First-principles data

Crystal & Symmetry & Case & Method & net magnetization [μB/atom] \\
\hline
NiZnSi & Imma & on the lattice of NiZnGa & r2SCAN meta-GGA & 0.0 \\
Lu2Mn3Fe & No. 166 & - & DFT (PBEsol) & 0.5 \\
SrPdNi4 & No. 187 & - & optB88-vdW & 0.3 \\
MnNi3Ga2 & P-3m1 & - & LDA (VWN) & 0.6 \\